First-principles data

| formula | system | functional | remark | result |
|---|---|---|---|---|
| β-Si$_3$N$_4$(0001) surface with 6.0 NH$_2$ and 6.0 NH groups per nm² | C atom (in a molecule with no bond to the surface; bonded to 2 H, N and C; one of 4 alike) of intact adsorbed Hf(NEtMe)4, surface coverage 0.67 nm⁻² | PBEsol ΔSCF on r2SCAN+rVV10 geometries | its lab check passed, but had no case like this | core-level C 1s binding energy (from the vacuum level of the adsorbate-free surface, calibrated to one measured line) 290.28 eV |
| dehydrated a-SiO$_2$ surface carrying free OH groups (1.4 per nm²) alongside strained, exposed Si atoms | C atom (bonded to 2 H, C and Si) of intact adsorbed (3-aminopropyl)triethoxysilane, surface coverage 0.69 nm⁻² | r2SCAN ΔSCF on r2SCAN+rVV10 geometries | its lab check passed, but had no case like this; one small patch, and a learned potential made the glass; the surface is metastable, as it has a lower form | core-level C 1s binding energy (from the vacuum level of the adsorbate-free surface, calibrated to one measured line) 290.19 eV |
| fluorinated monoclinic HfO2(-111), with 18.3 F per nm² | C atom (bonded to 3 H and N; one of 8 alike) of intact adsorbed Zr(NMe2)4, coverage 0.76 per nm² | HSE06 ΔSCF on r2SCAN+rVV10 geometries | its lab check passed, but had no case like this; the surface is metastable, as it has a lower form; a bond of the surface opens | core-level C 1s binding energy (from the vacuum level of the adsorbate-free surface, calibrated to one measured line) 292.32 eV |
| clean Ru(0001) | C atom (bonded to 2 H, N and C) of intact adsorbed HNEtMe, surface coverage 0.99 nm⁻² | RPBE ΔSCF on r2SCAN+rVV10 geometries | its lab check passed, but had no case like this | core-level C 1s binding energy (from the Fermi level, calibrated to one measured line) 285.72 eV |
| hydroxylated α-Al$_2$O$_3$(0001) slab carrying 15.3 bridging OH groups per square nanometer of surface | C atom (in a molecule with no bond to the surface; bonded to 2 H, N and C; one of 2 alike) of intact adsorbed SiMe3(NEt2), surface coverage 0.73 nm⁻² | PBEsol ΔSCF on r2SCAN+rVV10 geometries | its lab check passed, but had no case like this | core-level C 1s binding energy (from the vacuum level of the adsorbate-free surface, calibrated to one measured line) 290.02 eV |
| Si(100)-(2×1):Cl with Cl–Si–Si–Cl dimers | C atom (in C4H11N; bonded to 3 C and N) of reacted tBuNH2 (bonded to the surface, from which Cl came loose), surface coverage 0.85 nm⁻² | PBEsol ΔSCF on r2SCAN+rVV10 geometries | other products may be lower | core-level C 1s binding energy (from the vacuum level of the adsorbate-free surface, calibrated to one measured line) 292.06 eV |
| ($\bar{1}$11)-oriented monoclinic ZrO$_2$ after surface hydroxylation (4.5 × 10¹⁴ OH/cm² in bridging sites) | C atom (bonded to 2 H, C and S) of intact adsorbed BuSH, surface coverage 0.75 nm⁻² | r2SCAN ΔSCF on r2SCAN+rVV10 geometries | its lab check passed, but had no case like this; at best metastable, as a reacted form is lower; a bond of the surface opens | core-level C 1s binding energy (from the vacuum level of the adsorbate-free surface, calibrated to one measured line) 290.11 eV |
| bare TiN(100) | C atom (bonded to 3 H and C) of intact adsorbed Si(nPr)(OMe)3, coverage 0.56 per nm² | PBEsol ΔSCF on r2SCAN+rVV10 geometries | its lab check passed, but had no case like this; the hole is probably overscreened in this small cell | core-level C 1s binding energy (from the Fermi level, calibrated to one measured line) 286.11 eV |